crystal & symmetry & case & theory & remark & result \\
\hline
In$_{4}$PAs$_{2}$Sb (100) & I$\bar{4}$2m, tetragonal & 12.3 Å thin film & DFT-HSE06 & - & calculated E$_{g}$ 0.00 eV \\
AgPd$_{2}$Ca$_{2}$ & C2/m, monoclinic & silver-site copper (CuAg), 1 out of 6 & PET-OMat-S (machine-learned potential) & - & substitutional energy 0.19 eV \\
Ga3Al3P2As4 & Pmm2 & Sn substituting for Ga (next to 3 As and 1 P), 1 in 6 & PBEsol+D3(BJ) & - & calculated largest gap near E$_{F}$ 0.943 eV; calculated HOMO-LUMO energy gap ΔE$_{HL}$ 0.000 eV \\
GaCu$_{2}$Ca$_{2}$ & - & (100) film, thickness ~8 Å, Cd replacing the outermost Ca atoms & DFT-PBEsol & - & workfunction 4.45 eV \\
Li$_{2}$HCl (11$\bar{2}$0) & R$\bar{3}$m, rhombohedral & 5.0 Å thin film & HSE06@PBE & - & calculated smallest direct gap 4.428 eV \\
ordered Zr$_{0.5}$Ti$_{0.5}$Sb (001) & P2$_{1}$, monoclinic & 11.0 Å thin film & DFT-HSE06 & - & calculated E$_{g}$ 0.00 eV \\
Ti2In3 & P4/m & (110) surface, 9.5 Å film & DFT (LDA) & doubtful: it includes the strain energy of another functional's geometry & surface energy 1.52 J m⁻² \\
stannite Cu2ZnSiTe4 & I-42m & Sn substituting for Zn, 1 in 4 & r²SCAN+D3(BJ)-ATM & doubtful & total spin magnetic moment of the cell 0.222 μB; maximum site-projected spin moment 0.030 μB \\
PtCoSi$_{2}$ (001) & P2$_{1}$, monoclinic & 9.4 Å thin film & DFT-PBEsol & - & workfunction 5.08 eV \\
Zr8NbMoGa6 & I-42m & - & DFT-r2SCAN & - & bulk modulus K 128 GPa \\
MoTaSe$_{4}$ & - & neutral tantalum on the molybdenum site (TaMo) in a sheet, 36-atom supercell, referenced to the pure elements & PET-OMat-S (machine-learned potential) & - & energy of formation -0.40 eV \\
BaRhPtIn2 & P4/nmm & - & DFT-PBEsol & - & density of electronic states g(E) within roughly 0.2 eV on either side of the Fermi level 0.467 states/eV per atom; VRH shear modulus G 18.09 GPa; Hill-averaged Young's modulus 50.71 GPa; elastic tensor component C$_{11}$ 113.3 GPa; elastic tensor component C$_{12}$ 64.39 GPa; elastic tensor component C$_{13}$ 74.95 GPa \\
ordered SnS$_{0.2}$Se$_{0.8}$ & C2/m, monoclinic & - & DFT-r2SCAN & - & ΔH$_{f}$ -0.40 eV atom⁻¹ \\
ordered InAs$_{0.4}$Sb$_{0.6}$ (010) & Cm, monoclinic & 6.7 Å thin film & HSE12 & - & VBM depth below vacuum 5.17 eV \\
CrIr5 & - & (10-10) film, about 12 Å thick ({11-20} on the underlying hexagonal axes) & DFT (LDA) & - & density of electronic states g(E) within roughly 0.2 eV on either side of the Fermi level 1.258 states/eV per atom \\
FeTaB (10$\bar{1}$0) & P$\bar{6}$2m, hexagonal & 15.3 Å thin film & DFT-PBEsol & - & calculated E$_{g}$ 0.00 eV \\
BiNa$_{2}$Cs (10$\bar{1}$0) & P$\bar{3}$m1, trigonal & 9.7 Å thin film & DFT-r2SCAN & doubtful: the gap is so narrow that the bands may be crossed or inverted & calculated E$_{g}$ 0.12 eV \\
Li3As & P63/mmc & (0001) surface, 15.6 Å film & DFT-r2SCAN & - & surface energy 0.48 J m⁻² \\
Sn$_{2}$MnZr$_{3}$Hf$_{3}$ & P$\bar{6}$2m, hexagonal & tin-site arsenic (AsSn), doped with 16.7% arsenic & PBEsol+DMFT & - & largest screened d-shell local moment in the paramagnetic phase 0.527 μB; maximum equal-time d-shell moment 2.049 μB \\
Ga$_{3}$InRh$_{4}$Ca$_{2}$ & P$\bar{4}$m2, tetragonal & neutral indium on the rhodium site (InRh) (site 1 of 3), 30-atom host supercell & N12 & - & density of electronic states g(E) within roughly 0.4 eV on either side of the Fermi level 0.469 states/eV per atom \\
ordered Cd$_{0.8}$Zn$_{0.2}$S & - & (010) film, film thickness ~10 Å, {110}-oriented with respect to the parent cubic axes & HSEsol & - & calculated E$_{g}$ 2.61 eV \\
AuCuCs$_{2}$Cl$_{6}$ & I4/mmm, tetragonal & - & DFT-HSE06 & - & ΔH$_{f}$ -1.19 eV atom⁻¹ \\
3R-MoS2 & R3m & Rh substituting for Mo, 14.3% Rh & HSE06+D3(BJ) & - & calculated largest gap near E$_{F}$ 0.270 eV; calculated HOMO-LUMO energy gap ΔE$_{HL}$ 0.000 eV; total spin magnetic moment of the cell 1.002 μB; maximum site-projected spin moment 0.288 μB \\
SnTeS$_{4}$ & - & sheet & DFT-HSE06 & - & calculated largest gap near E$_{F}$ 1.440 eV; calculated HOMO-LUMO energy gap ΔE$_{HL}$ 1.440 eV \\
Ni3AsS & Pmc21 & (010) surface, 12.9 Å film & DFT-r2SCAN & - & workfunction 4.83 eV \\
Ga$_{5}$InTe$_{4}$S$_{2}$ & Cm, monoclinic & sheet, 3-layer stack & rVV10 & - & CBM effective mass 0.32 m_0 \\
BeTl2SiTe4 & I-42m & (100) surface, 4.2 Å film & DFT-r2SCAN & - & electron affinity χ 4.64 eV \\
Y2Pt6P & R-3m & (0001) surface, 17.0 Å film & N12 & - & workfunction 4.49 eV \\
NiCoGe$_{4}$ & Fmmm, orthorhombic & neutral nickel-site vacancy (VNi), 24-atom supercell, referenced to the pure elements & DFT-HSE06 & doubtful: it includes the strain energy of another functional's geometry & energy of formation 0.93 eV \\
Zr$_{2}$Hf$_{2}$Se$_{5}$Te$_{3}$ & P3m1, trigonal & neutral hafnium on the zirconium site (HfZr) (site 1 of 2), 36-atom supercell, referenced to the pure elements & SevenNet-l3i5 (machine-learned potential) & doubtful: it includes the strain energy of another functional's geometry & energy of formation 0.05 eV \\
InSc$_{2}$N$_{3}$ & Cmcm, orthorhombic & - & DFT-PBEsol & - & calculated largest gap near E$_{F}$ 0.678 eV; calculated HOMO-LUMO energy gap ΔE$_{HL}$ 0.678 eV \\
ordered Sn$_{0.25}$Si$_{0.25}$Ge$_{0.5}$ & P3m1, trigonal & tin-site bismuth (BiSn) (next to 4 Ge), doped with 25% bismuth & DFT (LDA) & - & density of electronic states g(E) within roughly 0.4 eV on either side of the Fermi level 0.229 states/eV per atom \\